amorphous In-Ga-Zn oxide (In:Ga:Zn = 3:1:1), In atom (bonded to 4 O; 3.08 Å from the defect) at an O vacancy (charge 0; the missing O was bonded to 2 In and 1 Ga; nearest metals In at 1.6 Å, Ga at 1.7 Å, In at 2.2 Å, In at 3.1 Å and Zn at 3.5 Å) / LAK on r2SCAN geometries (remark: such values missed their lab check, which had only other elements; a learned potential made the glass) / ¹¹⁵In C_Q 200 MHz